Task: estimate the r2SCAN on HSE06 geometries result for Pd on Hf's site in monoclinic HfO2 (P21/c) (charge -3, spin 1/2, about C1 symmetry).
Answer: total spin population on the Hf atoms 0.03 electrons, total spin population on the O atoms 0.23 electrons and total spin population on the Pd atoms 0.74 electrons